DD-PBE0 predicts that a water interstitial (H2O or 2 OH) in a-InGaZnO4 (low density, 5.53 g cm⁻³) (at a site beside a void where it rests at charge 0 as two hydroxyls, with O bonded to Zn at 1.96 Å, In at 2.22 Å, and O bonded to In at 2.23 Å, In at 2.23 Å, In at 2.57 Å, Fermi level at the conduction band minimum, against water vapour) (remark: a learned potential made the glass; not checked against measurements, and a related check on crystals missed; without dispersion; one site in one model; includes a lasting rearrangement of the glass) has an energy of formation for charge state 0 of -1.28 eV.